Computed values

compound & functional & length of the breaking Cu-I bond in the transition state [Å] & TS Al···I distance (bond formation) [Å] & imaginary frequency of the transition state (magnitude, rigid slab) [cm-1] & q_ads(TS), net Bader charge [e] & ΔE_ZPE‡ for the forward reaction [eV] \\
\hline
Al(C2H5)2* + CuI* → Al(C2H5)2I* + Cu* on θ-CuAl2(001) (Al termination) & rev-vdW-DF2 & 4.23 & 3.55 & 18 & -1.37 & 0.01 \\